First-principles data

* pristine bixbyite-type In2O3(111), surface In atom (bonded to 4 O, and to 2 F of the adsorbate; 1.0 Å below the adsorbate-free surface's top heavy atom) beside reacted MoF6 (split into F5MoO (with O from the slab, on In) and F (on In)), adsorbate coverage of 0.56 per nm²: r2SCAN+rVV10 (remark: other products may be lower) shortest In–O bond length 2.11 Å, largest bonded In–O distance 2.13 Å, shortest In–F bond length to the adsorbate 2.26 Å, max. In-F bond length (substrate-adsorbate) 2.31 Å